DFT results

Task: estimate the TASK result for rhombohedral RhNaSe₂ (R-3m).
Answer: directional harmonic mean hole mass ⟨1/mh*⟩⁻¹ 1.336 m_0

Q: What does rev-vdW-DF2 give for SnGe3Se3Te (Pm)?
A: The directional harmonic mean hole mass ⟨1/mh*⟩⁻¹ is 0.344 m_0.

Task: estimate the GGA-PBEsol result for Pb3SeO6 (R-3) (on the lattice of Ba3SeO6).
Answer: directional harmonic mean hole mass ⟨1/mh*⟩⁻¹ 0.929 m_0

Task: estimate the PBEsol+D3(BJ) result for rhombohedral CuRb₂Cs₃SbAs (R3m).
Answer: directional harmonic mean hole mass ⟨1/mh*⟩⁻¹ 1.043 m_0

Q: What does HSE06+D3(BJ) give for C14H9I (Pnma) (at 3 GPa) (remark: doubtful)?
A: The directional harmonic mean hole mass ⟨1/mh*⟩⁻¹ is 2.073 m_0.

Q: What does rVV10 give for monoclinic C₄H₃OsO₄P (Cc) (remark: doubtful)?
A: The directional harmonic mean hole mass ⟨1/mh*⟩⁻¹ is 5.693 m_0.

Task: estimate the GGA-PBEsol result for lithium niobite (LiNbO₂) (+3% [1-100] uniaxial strain).
Answer: directional harmonic mean hole mass ⟨1/mh*⟩⁻¹ 0.604 m_0, E_strained − E_unstrained 9.738 meV/atom and axial stress under uniaxial loading (tensile positive) 11.20 GPa

Task: estimate the GGA-PBEsol result for rhombohedral KLuS₂ (potassium lutetium sulfide) (R-3m).
Answer: directional harmonic mean hole mass ⟨1/mh*⟩⁻¹ 0.473 m_0, Hill shear modulus 32.36 GPa, VRH Young's modulus 79.60 GPa, elastic constant C11 101.1 GPa and elastic constant C12 25.36 GPa